Simulation summary

## vanadium aluminum carbide (VAl4C4) (P21/m)
r²SCAN results
remark: the magnetic order is undecided
net moment: 0.11 μB/atom

## Mn2BN (P63/mmc)
r²SCAN results
volume: 8.9 Å³/atom

## Rh3V2O10 (P42/mnm), double counting: following, bands: pbesol, kelvin: 600
PBEsol+DMFT at 600 K, paramagnetic results
remark: with its metals' d counts shifted unequally
mass enhancement by DMFT: 1.22
electronic heat capacity coefficient γ by DMFT, per formula unit: 19.7 mJ/(mol K²)

## Ag2CuO(SeO3) (P-1)
r²SCAN+rVV10 results
energy of formation: -0.58 eV/atom

## magnesium tin antimonide (MgSnSb2) (I-42d)
QSGW with the vertex results
band gap by QSGW with the vertex: 1.14 eV
least direct gap by QSGW with the vertex: 1.14 eV

## Cu5MnO4 (P-1)
r²SCAN+U results
volume: 12.2 Å³/atom

## aluminum chromium oxide (Al3CrO6) (R32)
r²SCAN+U results
largest atomic moment: 2.40 μB
magnetisation: 0.00 T
lead of parallel spins over the best other order: -93 meV per magnetic atom

## bismuth indium oxide (BiInO3) (P21)
r²SCAN+rVV10 results
density: 8.02 g/cm³
cohesive energy: 4.35 eV/atom

## MgSc3GeN5 (P3m1)
r²SCAN results
net moment: 0.00 μB/atom

## Mn4Fe4F25 (P1)
r²SCAN+U results
net moment: 0.52 μB/atom

## intermetallic Mn2Ir2Al (I4/mmm)
r²SCAN results
gain of a non-collinear order over the lowest collinear one: 5.1 meV per magnetic atom
gain of a non-collinear order with the crystal held: 3.8 meV per magnetic atom
gain of a non-coplanar order over the lowest flat or collinear one: 0.0 meV per magnetic atom
gain of the lowest order found, collinear or not, over the try's own: 5.1 meV per magnetic atom
angle between the nearest spins that lie on no one line: 121 °
net moment per magnetic atom with spins free to turn: 0.00 μB

## LiCu3Mn5O12 (I212121)
r²SCAN+U results
energy of formation: -1.65 eV/atom

## barium silver zinc oxide (BaAgZnO3) (P1)
r²SCAN results
net moment: 0.00 μB/atom

## Ta2MoC2 (Immm)
r²SCAN results
density: 12.95 g/cm³
energy above competing phases: 77 meV/atom
cohesive energy: 7.84 eV/atom
states at Fermi level: 0.33 per eV per atom

## WBi3 (Cmce)
r²SCAN+rVV10 results
density: 11.48 g/cm³
energy above competing phases: 76 meV/atom
cohesive energy: 3.93 eV/atom
states at Fermi level: 0.20 per eV per atom

## cobalt zinc silicide (Co2ZnSi) (P4/mmm)
r²SCAN results
shear modulus: 99 GPa
Young's modulus: 254 GPa

## (211) antiperovskite Co3CuN surface
r²SCAN results
surface energy: 2.11 J/m2

## lanthanum scandium aluminum oxide (La3Sc2AlO9) (P-1)
r²SCAN results
density: 6.01 g/cm³
energy above competing phases: 23 meV/atom
cohesive energy: 7.00 eV/atom

## ScCo2Sn (Fm-3m), u: 6.9, double counting: fixed, bands: pbesol, kelvin: 600
PBEsol+DMFT at 600 K with U = 6.9 eV and a fixed double counting results
magnetic ions' share of the states at the poorer edge of the gap by DMFT, taken as 0 if there is no gap or a wide band sets it: 0.00 %

## hafnium nitride (Hf4N3) (R3m), (10-17) surface plane
r²SCAN results
surface energy: 1.87 J/m2

## La3AlC (Pm-3m)
SCAN results
energy of formation: -0.27 eV/atom

## calcium tin niobium nitride (CaSnNbN3) (Cc), non-spin-polarized
r²SCAN results
energy of formation: -0.82 eV/atom

## Mn2Al5 (P4/mbm), (310) surface
r²SCAN results
remark: perhaps lowered by a distortion
surface energy: 1.39 J/m2

## tungsten manganese boride (W2MnB4) (Immm)
r²SCAN results
largest atomic moment: 3.31 μB
magnetisation: 0.00 T
size of the spin polarisation at Fermi level: 0.00 %
lead of parallel spins over the best other order: -107 meV per magnetic atom

## neodymium titanium vanadium oxide (Nd2TiVO6) (P21/c), (010) surface plane
r²SCAN results
surface energy: 1.44 J/m2

## copper bismuth oxide (Cu4Bi2O) (P21)
r²SCAN+rVV10 results
net moment: 0.00 μB/atom

## sodium cadmium oxide (Na4CdO3) (Imm2), (051) surface plane
r²SCAN+rVV10 results
remark: may be polar
surface energy: 0.74 J/m2

## barium vanadium oxide (Ba3V2O7) (I4/mmm)
r²SCAN results
strongest hopping in the frontier d bands: 0.253 eV
spread of the frontier d orbitals' levels: 0.13 eV
width W of the frontier d bands: 2.22 eV
dimensions in which the strong hoppings join the ions: 2

## intermetallic Fe2RuAl3 (P4/mmm), non-spin-polarized
r²SCAN results
energy of formation: -0.27 eV/atom

## chromium manganese arsenide (Cr2MnAs2) (Imm2)
r²SCAN+rVV10 results
net moment: 0.00 μB/atom

## Ba3Sn4Ge2 (P-3m1)
r²SCAN results
energy of formation: -0.65 eV/atom

## intermetallic ScPt (Cmcm)
r²SCAN results
density: 10.72 g/cm³
cohesive energy: 6.14 eV/atom
states at Fermi level: 0.714 per eV per atom